HSE06 ΔSCF on r²SCAN+rVV10 geometries run on clean α-Al2O3(0001) slab, Hf atom (in Cl3Hf; bonded to 3 Cl, and to 3 O of the surface) of the adsorbed product of the step HfCl4 → HfCl3* + Cl*, coverage 0.73 per nm² (remark: not checked against measurements; the product may have lower forms; less sure for a transition metal in a compound) finished: ΔBE(Hf 4f7/2) vs. gas-phase HfCl4 (reference Hf bonded to 4 Cl) = -1.84 eV
HSE06 on r²SCAN geometries run on amorphous indium gallium zinc oxide with an atomic ratio of In:Ga:Zn = 2:3:1, Zn atom (bonded to 4 O; 2.28 Å from the defect) at interstitial H (charge -1; as H on metal; nearest metals Zn at 1.6 Å, Ga at 1.9 Å, Zn at 2.3 Å, Ga at 2.8 Å and Ga at 3.0 Å) (remark: such values missed their lab check; a learned potential made the glass; usually not the lowest form at this charge) finished: C_Q(⁶⁷Zn) = 27.0 MHz
r²SCAN-D4//PBE0-D3(BJ) run on gas-phase reaction InMe2(OiPr) → InMe2 + OiPr (remark: not checked against measurements) finished: DH_298 (bond dissociation enthalpy) = 317.2 kJ/mol
ωB97X-D3(BJ) run on gaseous nPrSH⁺, doublet, cation of: 1-propanethiol finished: Hirshfeld charge of the CH3 group = 0.09 e, Hirshfeld q_min(CH2) = 0.09 e, max. signed Hirshfeld charge on one CH2 group = 0.17 e, Hirshfeld charge of the SH group = 0.65 e, Hirshfeld spin density on the CH3 group = 0.03, min. Hirshfeld spin pop., single CH2 unit = 0.03
optB88-vdW//r²SCAN+rVV10 run on bare Mo(110), reaction MoOF4 → MoOF3* + F* at a full inhibitor layer of aniline (bound by aniline → C6H6N* + ½ H2; 2.6 per nm²), 1.54 nm² cell (remark: not checked against measurements; the inhibitors move aside, over an unknown barrier) finished: reaction energy with the products still adsorbed, referenced to the separated reactants = -1.51 eV
transition-state theory on rev-vdW-DF2//r²SCAN+rVV10 run on bare Co(0001) surface, reaction [C5H7O2]* + CoCp2 → C5H5* + [C5H7O2]Co(C5H5)* (CoCp2 = bis(cyclopentadienyl)cobalt) at a full inhibitor layer of acetylacetone (enol) (bound by Hacac → C5H7O2* + ½ H2; 2.7 per nm²), 1.47 nm² cell, gas at 10 Pa (remark: not checked against measurements; a structure isn't fully relaxed; from a constrained structure, not a true saddle; the final products' energy is unknown; with estimated vibrations) finished: log10(net TOF / s⁻¹) at 150 °C, without competing reactions = -39.0, log10(net TOF / s⁻¹) at 250 °C, without competing reactions = -31.8, log10(net TOF / s⁻¹) at 350 °C, without competing reactions = -26.9
r2SCAN meta-GGA run on non-crystalline In-Ga oxide of metal composition In:Ga = 3:1, In atom (bonded to 6 O; 3.85 Å from the defect) at an O vacancy holding one H (charge -1; as H on metal; the missing O was bonded to 4 In; nearest metals Ga at 1.6 Å, In at 2.2 Å, In at 2.3 Å, In at 2.6 Å and In at 3.7 Å) (remark: not checked against measurements; a learned potential made the glass; it may ionize in a larger cell; metals trap two of the electrons, and in HSE06 such forms are almost never as stable as charge +1; without the cell's charged background, about 0.2 eV higher per unit of positive charge; with the core hole its sign may differ) finished: initial-state In 1s core-level binding energy shift relative to the In average in the defect-free film = 0.18 eV, initial-state indium 1s core-electron binding energy minus that of the same atom without the defect = 0.08 eV
PBE0-D3(BJ) run on the gas-phase reaction TiCl4 → TiCl3 + Cl finished: DH_298 (bond dissociation enthalpy) = 369.1 kJ/mol, entropy of reaction at 298 K and 1 bar = 148 J/(mol K)
rev-vdW-DF2 run on Al(CH3)F* dissociation into AlF* and CH3* on the Al/Ir-terminated IrAl(110) surface (remark: this method puts whole depositions too far uphill) finished: reaction energy E_rxn, non-interacting separate adsorbates = 0.06 eV
ωB97M-V/SMD//B3LYP-D4 with no outer waters run on aqueous conversion of [Co(C2H6O7P2)(H2O)4]⁺ (octahedral, singlet, ligand bound by 2 phosphoryl O, protonated at alcohol O and phosphoryl O ×2) to [Co(C2H6O7P2)(H2O)5]⁺ (octahedral, singlet, ligand bound by 1 phosphoryl O, protonated at alcohol O and phosphoryl O ×2), balanced by liquid water; ligand, in any protonation state: 1-hydroxyethane-1,1-diphosphonate (remark: not checked against measurements) finished: ΔG⦵ at 25 °C = 31.0 kJ/mol
scalar-relativistic r²SCAN run on neutral Ga atom interacting with a neutral Se atom in vacuum, lowest electronic state found, head-on collision, by centre-of-mass energy (remark: not checked against measurements) finished: turning-point distance for a collision energy of 1 eV = 1.679 Å, turning-point distance for a collision energy of 3 eV = 1.614 Å, turning-point distance for a collision energy of 10 eV = 1.470 Å, turning-point distance for a collision energy of 30 eV = 1.270 Å, turning-point distance for a collision energy of 100 eV = 1.016 Å, turning-point distance for a collision energy of 300 eV = 0.802 Å
PBEsol ΔSCF on r²SCAN+rVV10 geometries run on clean Si-Co-Si trilayer-terminated CoSi2(111), surface Co atom (bonded to 7 Si, and to Sn of the adsorbate; 0.4 Å below the adsorbate-free surface's top heavy atom) beside reacted Sn(NMe2)4 (split into C6H18N3Sn (on Co and Si) and C2H6N (on Si)), coverage 0.91 per nm² (remark: its lab check passed, but had no case like this; other products may be lower) finished: XPS chemical shift of Co 2p3/2 from the substrate component = -0.20 eV
HSE06 hybrid DFT run on alpha-quartz silicon(IV) oxide, nitrogen–aluminum defect pair (NO–AlSi), charge 0, spin 1, about C1 symmetry, nucleus: O with 2 Si at 1.59 to 1.63 Å, 2.72 Å from the atom with the most spin finished: ¹⁷O principal hyperfine coupling constant (smallest in magnitude) = -1.35 MHz, intermediate-magnitude principal value of the ¹⁷O hyperfine tensor = -1.85 MHz, largest-magnitude principal value of the ¹⁷O hyperfine tensor = -4.75 MHz, core-polarization contribution to the ¹⁷O isotropic hyperfine coupling constant = 0.86 MHz
ωB97M-V//ωB97X-D3(BJ) run on gas-phase dissociation BMeCl⁺ → BCl + CH3⁺ (remark: not checked against measurements) finished: dissociation energy (T = 0 K) = 5.91 eV
HSE06 hybrid DFT run on +2 charge state of a peroxide created by self-trapping of holes in a-In-Zn-O (In-to-Zn ratio of 1 to 1), on atoms within a few Å of an O site at the top of the valence band, originally bonded to Zn at 1.91 Å, Zn at 1.95 Å, In at 2.09 Å (remark: a learned potential made the glass; not checked against measurements, and a related check on crystals missed; one site in one model) finished: transition level (0/2+) below E_c = 1.47 eV, transition level (0/2+) above E_v = 0.53 eV
r²SCAN-D4//ωB97X-D3(BJ) run on vapor-phase conversion of NbF5 and Al(CH3)3 into Nb(CH3)F4 and Al(CH3)2F by exchange of ligands (remark: not checked against measurements) finished: singlet TS enthalpy at 298 K with respect to the isolated reactants (step 2 of 2) = -76.5 kJ/mol
HSE06 + transition-state theory with a kT/h prefactor run on Si2N• center near the Si3N4/Si(001) interface, 0.1 Å into the Si from interface 2, total charge 0, reaction: N-H → bare N + H in a nearby bond (remark: one path at one site in one model; not checked against measurements) finished: log10 k_f (k_f in s⁻¹, ZPE-corrected) at 125 °C = -19.2, log10 k_f (k_f in s⁻¹, ZPE-corrected) at 400 °C = -5.9, base-10 logarithm of the reverse rate constant (s⁻¹) including zero-point energy at 125 °C = 1.6, base-10 logarithm of the reverse rate constant (s⁻¹) including zero-point energy at 400 °C = 6.5
r2SCAN meta-GGA run on amorphous InGaZnO4 of low density (5.24 g/cm³), 9 non-hydroxyl O atoms (those within 4 Å of the defect) at interstitial H (charge +1; as a hydroxyl; nearest metals Zn at 2.4 Å, In at 2.6 Å, Zn at 2.6 Å, Zn at 2.8 Å and In at 2.9 Å) (remark: not checked against measurements; a learned potential made the glass; without the cell's charged background, about 0.2 eV higher per unit of positive charge) finished: average initial-state O 1s core-level binding energy shift relative to the same atoms in the defect-free structure = 0.22 eV
ωB97X-D3(BJ) run on the transition state of the gas-phase reaction Al(CH3CH(CH3)O)(CH3)2 + SiF(OH)(OSiH3)2 → Al(OSiF(OSiH3)2)(CH3CH(CH3)O)(CH3) + CH4, singlet path; second reactant: a molecular model of a silanol beside a fluoride; surface modeled: silica finished: Al···C separation in the bond undergoing cleavage = 2.09 Å, Mayer bond order of the scissile aluminum–carbon bond = 0.76, H···O separation in the bond undergoing cleavage = 1.16 Å, Mayer bond order of the scissile hydrogen–oxygen bond = 0.46, bond-forming Al···O distance = 1.88 Å, Mayer bond order of the developing aluminum–oxygen bond = 0.62
ωB97M-V//ωB97X-D3(BJ) run on GaCl2(OH2)⁺ + Cl + 2e⁻ channel in electron ionization of gaseous GaCl3(OH2) (remark: not checked against measurements) finished: thermochemical threshold at 0 K = 11.28 eV
transition-state theory on rev-vdW-DF2//r²SCAN+rVV10 run on a-Si3N4 with an areal density of 4.3 per nm² for NH2 and 4.3 per nm² for NH, Si2H6 adsorbed, 1.16 nm² cell, gas at 10 Pa (remark: not checked against measurements; one patch of a glass that a learned potential made; the slab has a lower form) finished: base-10 logarithm of the equilibrium fractional coverage of the intact adsorbate at 250 °C, without reactions = -8.1
DFT-LDA run on wurtzite GaN with 8.33% Sc on the cation sublattice, (0001) film at +1% biaxial strain, one quasi-random Ga44Sc4N48 cell (remark: not checked against measurements) finished: longitudinal wave velocity along the c axis at constant electric displacement = 7.67 km s⁻¹
optB86b-vdW on r²SCAN geometries run on HfN (hafnium(III) nitride) [Fm-3m], vacancy-assisted nickel migration, on Hf's site, paired with a vacancy of Hf (remark: not checked against measurements) finished: E_b(solute–vacancy), with E_b > 0 for attraction = -0.01 eV
r²SCAN+rVV10 run on zinc- and tin-codoped wurtzite AlN, with 25% and 25% of cation sites occupied, respectively, stress-free, one quasi-random Al24Zn12Sn12N48 cell finished: longitudinal wave velocity along the c axis at constant electric displacement = 8.08 km s⁻¹